DFT results

compound  space group  experimental value  method  computed electronic band gap [eV]
SnLi4S4  P42/nmc  SnLi4S4 (orthorhombic, Pnma): band gap 3.54 eV  r²SCAN  3.26